Simulation summary

intermetallic LaPt2Zn9 (I4_1/amd), (101)-oriented surface
functional: r2SCAN
surface energy: 1.28 J/m²

Heusler AlTiZr2, (111)-oriented surface
functional: r2SCAN
surface energy: 1.93 J/m²